Computed values

MACE-MPA-0 (machine-learned potential) predicts that Na2BiAsSnS6 [P3, no. 143] has a lowest Γ-point phonon frequency excluding acoustic modes (imaginary reported as negative) of 52.36 cm-1. PET-OMAD-S (machine-learned potential) gives ordered TiSi0.5Ge0.5 [Pmmm, no. 47] a lowest Γ-point phonon frequency excluding acoustic modes (imaginary reported as negative) of 118.5 cm-1.